When tetragonal Zn₂Mg₉Ba (space group I4₁/amd, No. 141) is calculated with r²SCAN, the worst-axis resistivity scaling figure of merit ρ_0 × λ is 34.9 ×10⁻¹⁶ Ω m².

When orthorhombic Au₃Cu₂Mg₂ (space group Cmmm, No. 65) is calculated with r²SCAN, the worst-axis resistivity scaling figure of merit ρ_0 × λ is 13.0 ×10⁻¹⁶ Ω m².

We ran r²SCAN on orthorhombic Zn₅Pd₄Sr₂ (space group Fmmm, No. 69) and found that its worst-axis resistivity scaling figure of merit ρ_0 × λ is 37.1 ×10⁻¹⁶ Ω m².

We ran r²SCAN on monoclinic Al₅Zn₂Sc₄ (space group P2/m, No. 10) and found that its worst-axis resistivity scaling figure of merit ρ_0 × λ is 18.0 ×10⁻¹⁶ Ω m².

When monoclinic Zn₃Au₆Ag₂ (space group C2/m, No. 12) is calculated with r²SCAN, the worst-axis resistivity scaling figure of merit ρ_0 × λ is 13.0 ×10⁻¹⁶ Ω m².

We ran r²SCAN on tetragonal AgCo₂Sc₃ (space group P4/mmm, No. 123) and found that its worst-axis resistivity scaling figure of merit ρ_0 × λ is 105 ×10⁻¹⁶ Ω m².

We ran r²SCAN on tetragonal Ni₄La₂SbP₃ (space group P4̄m2, No. 115) and found that its worst-axis resistivity scaling figure of merit ρ_0 × λ is 38.0 ×10⁻¹⁶ Ω m².

We ran r2SCAN+rVV10 on tetragonal Y₅SiBi₄ (space group I4/m, No. 87) and found that its worst-axis resistivity scaling figure of merit ρ_0 × λ is 37.1 ×10⁻¹⁶ Ω m².

We ran r²SCAN on monoclinic Al₃V₈ (space group C2/m, No. 12) and found that its worst-axis resistivity scaling figure of merit ρ_0 × λ is 40.2 ×10⁻¹⁶ Ω m².

When ScZrRuZn (space group P4mm) is calculated with r²SCAN, the worst-axis resistivity scaling figure of merit ρ_0 × λ is 14.1 ×10⁻¹⁶ Ω m².

When tetragonal PdRh₉Fe₂ (space group P4/mmm, No. 123) is calculated with r²SCAN, the worst-axis resistivity scaling figure of merit ρ_0 × λ is 13.9 ×10⁻¹⁶ Ω m².

We ran r2SCAN+rVV10 on monoclinic Sn₂LiSbTe₄ (space group P2/m, No. 10) and found that its worst-axis resistivity scaling figure of merit ρ_0 × λ is 194 ×10⁻¹⁶ Ω m².

When orthorhombic NiCr₃P₂ (space group Pmc2₁, No. 26) is calculated with r²SCAN, the worst-axis resistivity scaling figure of merit ρ_0 × λ is 45.1 ×10⁻¹⁶ Ω m² and the spin polarization P of the electric current is 35 %.

We ran r²SCAN on monoclinic NiCuSe₃ (space group C2/m, No. 12) and found that its worst-axis resistivity scaling figure of merit ρ_0 × λ is 58.5 ×10⁻¹⁶ Ω m².

We ran r²SCAN on hexagonal CuScGe (space group P6̄2m, No. 189) and found that its worst-axis resistivity scaling figure of merit ρ_0 × λ is 81.2 ×10⁻¹⁶ Ω m².

We ran r²SCAN on monoclinic Pd₃AgSe₆ (space group P2₁/m, No. 11) and found that its worst-axis resistivity scaling figure of merit ρ_0 × λ is 499 ×10⁻¹⁶ Ω m².

When tetragonal Rh₂ScSi₂ (space group I4/mmm, No. 139) is calculated with r²SCAN, the worst-axis resistivity scaling figure of merit ρ_0 × λ is 19.0 ×10⁻¹⁶ Ω m².

We ran r²SCAN on CaMoB4 (space group P6/mmm) and found that its worst-axis resistivity scaling figure of merit ρ_0 × λ is 42.3 ×10⁻¹⁶ Ω m².

When tetragonal ZnMn₂CrN (space group P4/mmm, No. 123) is calculated with r²SCAN, the worst-axis resistivity scaling figure of merit ρ_0 × λ is 50.6 ×10⁻¹⁶ Ω m².

When tetragonal Ru₄NdB₄ (space group I4₁/acd, No. 142) is calculated with r²SCAN, the worst-axis resistivity scaling figure of merit ρ_0 × λ is 32.5 ×10⁻¹⁶ Ω m².

We ran r²SCAN on orthorhombic Al₁₃Ga₃ (space group Amm2, No. 38) and found that its worst-axis resistivity scaling figure of merit ρ_0 × λ is 6.83 ×10⁻¹⁶ Ω m².

We ran r2SCAN+rVV10 on orthorhombic Bi₄Ba₃ (space group Cmcm, No. 63) and found that its worst-axis resistivity scaling figure of merit ρ_0 × λ is 294 ×10⁻¹⁶ Ω m².

When orthorhombic LaSiF (space group Cmcm, No. 63) is calculated with r²SCAN, the worst-axis resistivity scaling figure of merit ρ_0 × λ is 335 ×10⁻¹⁶ Ω m².

We ran r²SCAN on orthorhombic Ga₄IrSr (space group Cmcm, No. 63) and found that its worst-axis resistivity scaling figure of merit ρ_0 × λ is 25.2 ×10⁻¹⁶ Ω m².

When Mg3Pd2In2 (space group R-3m) is calculated with r²SCAN, the worst-axis resistivity scaling figure of merit ρ_0 × λ is 35.3 ×10⁻¹⁶ Ω m².

We ran r²SCAN on orthorhombic Ga₄Ir₅La₂ (space group Fmmm, No. 69) and found that its worst-axis resistivity scaling figure of merit ρ_0 × λ is 40.4 ×10⁻¹⁶ Ω m².

When orthorhombic Pt₅NaGe₂ (space group Immm, No. 71) is calculated with r²SCAN, the worst-axis resistivity scaling figure of merit ρ_0 × λ is 24.1 ×10⁻¹⁶ Ω m².

When monoclinic Ni₂Zr₂Sc (space group C2/m, No. 12) is calculated with r²SCAN, the worst-axis resistivity scaling figure of merit ρ_0 × λ is 36.0 ×10⁻¹⁶ Ω m².

When orthorhombic AlGa₃ (space group Imm2, No. 44) is calculated with r²SCAN, the worst-axis resistivity scaling figure of merit ρ_0 × λ is 5.99 ×10⁻¹⁶ Ω m².

When tetragonal Sn₈AuLa₂ (space group P4/mmm, No. 123) is calculated with r²SCAN, the worst-axis resistivity scaling figure of merit ρ_0 × λ is 17.3 ×10⁻¹⁶ Ω m².

We ran r²SCAN on MoSnSb (space group Fddd) and found that its worst-axis resistivity scaling figure of merit ρ_0 × λ is 30.0 ×10⁻¹⁶ Ω m².

We ran r²SCAN on orthorhombic PtPd₂Nb (space group Pmmn, No. 59) and found that its worst-axis resistivity scaling figure of merit ρ_0 × λ is 22.7 ×10⁻¹⁶ Ω m².